Simulation summary

Q: What does r2SCAN give for strontium hafnium oxide (Sr₂HfO₄) (P4₂/ncm)?
A: The atomic volume is 15.2 A^3/atom.

Q: What does r2SCAN give for Nd₅Ge₃C (C2/m)?
A: The theoretical density is 6.77 g cm⁻³ and the DOS at the Fermi level is 0.623 per eV per atom.

Task: estimate the r²SCAN+rVV10 result for rock-salt TiC (Fm3̄m).
Answer: net magnetic moment μ 0.00 μB/atom

Task: estimate the r2SCAN result for the (101) face of barium copper silicide (BaCu₉Si₄) (I4/mcm).
Answer: E_surf 1.42 J m-2

Task: estimate the HSE06 result for calcium magnesium telluride (Ca₃MgTe₄) (Cmmm).
Answer: calculated VBM–CBM gap 2.23 eV

Q: What does r²SCAN+U give for palmierite-type V₂Ba₃O₈?
A: The bulk elastic modulus is 79 GPa.

Q: What does r2SCAN give for the (130) face of Tc-Ir compound TcIr₂ (Cmcm)?
A: The E_surf is 3.14 J m-2.

Task: estimate the r2SCAN result for the (130) face of titanium zinc nitride (Ti₃ZnN) (Cmcm).
Answer: work function 3.95 eV

Q: What does r2SCAN give for SiTeS (P2₁/c)?
A: The bulk elastic modulus is 9 GPa.

Task: estimate the RPBE against the same mixture relaxed again result for Bi2Fe4O9 (Pbam) (compare: mixture).
Answer: E_RPBE(compound) − E_RPBE(competing-phase mixture) -50 meV/atom

Q: What does HSE06 give for Ba2ZnF6 (I4/mmm)?
A: The atomic volume is 15.4 A^3/atom.

Task: estimate the mBJ result for CuGeSiP₃ (Cm).
Answer: calculated Tran–Blaha modified Becke–Johnson (TB-mBJ) electronic band gap 0.14 eV